r2SCAN predicts that Au7 Ca2 Zn1 (space group P-4m2) has an unscreened Drude plasma energy of 4.89 eV, a minimum unscreened plasma energy over polarizations of 4.64 eV, a lowest plasmon energy ħω_pl of 9.99 eV, a plasmonic FOM (−Re ε/Im ε) at 633 nm of 0.77, a solar-weighted absorptance of an optically thick sample of 34 % and a visible transmittance T_vis at a film thickness of 10 nm of 42 %.

r2SCAN gives TaPd2Pt5 (space group I4/mmm) an unscreened Drude plasma energy of 3.63 eV, a minimum unscreened plasma energy over polarizations of 2.76 eV, a plasmonic FOM (−Re ε/Im ε) at 633 nm of 0.34, a solar-weighted absorptance of an optically thick sample of 33 %, a visible transmittance T_vis at a film thickness of 10 nm of 17 % and a bandwidth of hyperbolic dispersion of 0.00 eV.

r2SCAN predicts that Pt2 Zn1 (space group Pnma) has an unscreened Drude plasma energy of 3.87 eV, a minimum unscreened plasma energy over polarizations of 3.39 eV, a lowest plasmon energy ħω_pl of 22.95 eV, a plasmonic FOM (−Re ε/Im ε) at 633 nm of 0.42, a solar-weighted absorptance of an optically thick sample of 33 % and a visible transmittance T_vis at a film thickness of 10 nm of 18 %.

r2SCAN gives Ba2 Ga1 Si3 (space group Fmmm) an unscreened Drude plasma energy of 3.67 eV, a minimum unscreened plasma energy over polarizations of 2.19 eV, a lowest plasmon energy ħω_pl of 11.70 eV, a solar-weighted absorptance of an optically thick sample of 52 %, a visible transmittance T_vis at a film thickness of 10 nm of 49 % and a bandwidth of hyperbolic dispersion of 0.00 eV.

r2SCAN gives Ge2 Ni1 Ru1 Y1 (space group I-4m2) an unscreened Drude plasma energy of 4.01 eV, a minimum unscreened plasma energy over polarizations of 3.42 eV, a lowest plasmon energy ħω_pl of 2.06 eV, an extent of the optically clear region above the plasmon energy of 0.00 eV, a plasmonic FOM (−Re ε/Im ε) at 633 nm of 0.25 and a solar-weighted absorptance of an optically thick sample of 45 %.

r2SCAN predicts that Ca1 Mg9 Pt2 (space group I41/amd) has an unscreened Drude plasma energy of 3.74 eV, a minimum unscreened plasma energy over polarizations of 3.48 eV, a lowest plasmon energy ħω_pl of 10.93 eV, a plasmonic FOM (−Re ε/Im ε) at 633 nm of 1.2, a solar-weighted absorptance of an optically thick sample of 23 % and a visible transmittance T_vis at a film thickness of 10 nm of 32 %.

r2SCAN gives Ti4GaSnN2 (space group P-6m2) an unscreened Drude plasma energy of 3.98 eV, a minimum unscreened plasma energy over polarizations of 2.88 eV, a lowest plasmon energy ħω_pl of 15.11 eV, a solar-weighted absorptance of an optically thick sample of 44 %, a visible transmittance T_vis at a film thickness of 10 nm of 21 % and a bandwidth of hyperbolic dispersion of 0.00 eV.

r2SCAN predicts that Au1 Cu4 Tb1 (space group F-43m) has an unscreened Drude plasma energy of 3.44 eV, a lowest plasmon energy ħω_pl of 10.25 eV, a solar-weighted absorptance of an optically thick sample of 39 %, a visible transmittance T_vis at a film thickness of 10 nm of 23 % and a mean imaginary part of the interband dielectric function from 800 to 2500 nm of 39.

r2SCAN predicts that Y2Pt4Al3 (space group Cmce) has an unscreened Drude plasma energy of 3.25 eV, a minimum unscreened plasma energy over polarizations of 3.11 eV, a lowest plasmon energy ħω_pl of 14.71 eV, a plasmonic FOM (−Re ε/Im ε) at 633 nm of 0.08, a solar-weighted absorptance of an optically thick sample of 42 % and a visible transmittance T_vis at a film thickness of 10 nm of 29 %.

r2SCAN gives Ga4 Mg1 Pt1 (space group Cmcm) an unscreened Drude plasma energy of 5.43 eV, a minimum unscreened plasma energy over polarizations of 4.46 eV, a lowest plasmon energy ħω_pl of 14.89 eV, a plasmonic FOM (−Re ε/Im ε) at 633 nm of 0.21, a solar-weighted absorptance of an optically thick sample of 29 % and a visible transmittance T_vis at a film thickness of 10 nm of 13 %.

r2SCAN gives Mo1 V1 W14 (space group Cmmm) an unscreened Drude plasma energy of 7.04 eV, a minimum unscreened plasma energy over polarizations of 6.97 eV, a lowest plasmon energy ħω_pl of 15.95 eV, a solar-weighted absorptance of an optically thick sample of 38 %, a visible transmittance T_vis at a film thickness of 10 nm of 18 % and a bandwidth of hyperbolic dispersion of 0.00 eV.

r2SCAN predicts that Ag1 Au5 In2 (space group Pbam) has an unscreened Drude plasma energy of 7.61 eV, a plasmonic FOM (−Re ε/Im ε) at 633 nm of 1.3, a solar-weighted absorptance of an optically thick sample of 21 %, a visible transmittance T_vis at a film thickness of 10 nm of 32 %, a bandwidth of hyperbolic dispersion of 0.00 eV and a mean imaginary part of the interband dielectric function from 800 to 2500 nm of 23.

r2SCAN gives In6 Pd5 Rh1 (space group Cmmm) an unscreened Drude plasma energy of 6.58 eV, a minimum unscreened plasma energy over polarizations of 6.30 eV, a lowest plasmon energy ħω_pl of 11.57 eV, a plasmonic FOM (−Re ε/Im ε) at 633 nm of 0.46, a solar-weighted absorptance of an optically thick sample of 32 % and a visible transmittance T_vis at a film thickness of 10 nm of 48 %.

r2SCAN gives SrNbRuAs2 (space group I-4m2) an unscreened Drude plasma energy of 2.67 eV, a minimum unscreened plasma energy over polarizations of 1.05 eV, a lowest plasmon energy ħω_pl of 16.56 eV, a solar-weighted absorptance of an optically thick sample of 54 %, a visible transmittance T_vis at a film thickness of 10 nm of 34 % and a bandwidth of hyperbolic dispersion of 0.00 eV.

r2SCAN gives Ag1 Ga3 Y2 (space group P3m1) an unscreened Drude plasma energy of 2.52 eV, a minimum unscreened plasma energy over polarizations of 1.48 eV, a lowest plasmon energy ħω_pl of 13.44 eV, a solar-weighted absorptance of an optically thick sample of 45 %, a visible transmittance T_vis at a film thickness of 10 nm of 17 % and a bandwidth of hyperbolic dispersion of 0.06 eV.

r2SCAN predicts that Mo1 Pt1 Rh2 (space group Amm2) has an unscreened Drude plasma energy of 3.44 eV, a minimum unscreened plasma energy over polarizations of 3.17 eV, a lowest plasmon energy ħω_pl of 9.91 eV, a solar-weighted absorptance of an optically thick sample of 33 %, a visible transmittance T_vis at a film thickness of 10 nm of 7 % and a bandwidth of hyperbolic dispersion of 0.00 eV.

r2SCAN gives Ca2RuRh3Si4 (space group P-4m2) an unscreened Drude plasma energy of 4.04 eV, a minimum unscreened plasma energy over polarizations of 3.80 eV, a lowest plasmon energy ħω_pl of 14.74 eV, a solar-weighted absorptance of an optically thick sample of 46 %, a visible transmittance T_vis at a film thickness of 10 nm of 30 % and a bandwidth of hyperbolic dispersion of 0.00 eV.

r2SCAN gives Ba1 In4 Ir1 Pd2 (space group R-3m) an unscreened Drude plasma energy of 4.37 eV, a minimum unscreened plasma energy over polarizations of 2.43 eV, a lowest plasmon energy ħω_pl of 11.09 eV, a plasmonic FOM (−Re ε/Im ε) at 633 nm of 0.36, a solar-weighted absorptance of an optically thick sample of 45 % and a visible transmittance T_vis at a film thickness of 10 nm of 41 %.

r2SCAN predicts that Ag3 Ga9 Sr1 (space group C2/m) has an unscreened Drude plasma energy of 5.74 eV, a minimum unscreened plasma energy over polarizations of 4.67 eV, a lowest plasmon energy ħω_pl of 13.09 eV, a plasmonic FOM (−Re ε/Im ε) at 633 nm of 0.92, a solar-weighted absorptance of an optically thick sample of 21 % and a visible transmittance T_vis at a film thickness of 10 nm of 14 %.

r2SCAN predicts that Au4 La3 Rh2 (space group C2/m) has an unscreened Drude plasma energy of 2.98 eV, a minimum unscreened plasma energy over polarizations of 2.58 eV, a lowest plasmon energy ħω_pl of 10.91 eV, a solar-weighted absorptance of an optically thick sample of 46 %, a visible transmittance T_vis at a film thickness of 10 nm of 27 % and a bandwidth of hyperbolic dispersion of 0.00 eV.

r2SCAN predicts that Nb2 W5 (space group R-3m) has an unscreened Drude plasma energy of 6.80 eV, a minimum unscreened plasma energy over polarizations of 6.49 eV, a lowest plasmon energy ħω_pl of 15.24 eV, a plasmonic FOM (−Re ε/Im ε) at 633 nm of 0.12, a solar-weighted absorptance of an optically thick sample of 36 % and a visible transmittance T_vis at a film thickness of 10 nm of 19 %.

r2SCAN predicts that Co1 Ni5 Zn4 (space group P4/mmm) has an unscreened Drude plasma energy of 5.44 eV, a minimum unscreened plasma energy over polarizations of 5.21 eV, a lowest plasmon energy ħω_pl of 11.53 eV, a plasmonic FOM (−Re ε/Im ε) at 633 nm of 0.60, a solar-weighted absorptance of an optically thick sample of 33 % and a visible transmittance T_vis at a film thickness of 10 nm of 29 %.

r2SCAN gives Pt2 Y1 Zn1 (space group Pnma) an unscreened Drude plasma energy of 3.92 eV, a minimum unscreened plasma energy over polarizations of 3.21 eV, a lowest plasmon energy ħω_pl of 12.72 eV, a solar-weighted absorptance of an optically thick sample of 43 %, a visible transmittance T_vis at a film thickness of 10 nm of 22 % and a bandwidth of hyperbolic dispersion of 0.00 eV.

r2SCAN gives Mn2 Si1 (space group I4/mmm) an unscreened Drude plasma energy of 1.89 eV, a minimum unscreened plasma energy over polarizations of 1.80 eV, a lowest plasmon energy ħω_pl of 19.87 eV, a solar-weighted absorptance of an optically thick sample of 44 %, a visible transmittance T_vis at a film thickness of 10 nm of 20 % and a bandwidth of hyperbolic dispersion of 0.00 eV.